DFT results

| formula | space group | system | functional | computed electronic band gap [eV] |
|---|---|---|---|---|
| AgCrRh2 | No. 123 | using the MgCrRh2 cell parameters | r²SCAN | 0.0 |
| Ca2MgSe7Si2 | No. 113 | - | r²SCAN | 2.7 |
| C4Cl4S3 | P-1 | at 2 GPa | B3PW91 | 3.3 |
| GaNiPt4 | No. 65 | ferromagnetic | BLYP | 0.0 |